{"formula": "ScAl₃O₆(10-10) slab", "sg": "P-3m1", "case": "10.9 Å thick layer", "xc": "PBEsol", "electron affinity [eV]": 3.20}